DFT results

| Compound | Space group | System | Theory | Remark | Maximum PF/τ at 300 K [×10¹⁰ W/(m K² s)] | Maximum PF/τ at 600 K [×10¹⁰ W/(m K² s)] | Maximum PF/τ at 900 K [×10¹⁰ W/(m K² s)] |
|---|---|---|---|---|---|---|---|
| CdAg2GeTe4 | I-4, tetragonal | conduction electrons | HSE06 with spin–orbit coupling | - | 4.3 | 13 | 23 |
| Sc3IrC4 | Immm | holes | r2SCAN with spin–orbit coupling | The undoped crystal's own electrons and holes change the coefficient by 10 μV/K or more up to 10²¹ per cm³ at 300 K, up to 10²¹ at 600 K and up to 10²¹ at 900 K, and the second set's often at heavier doping and lower temperature too. Those values hang on the overlap, and on giving electrons and holes the same relaxation time. r2SCAN can close a real gap | 1.4 | 5.4 | 9.7 |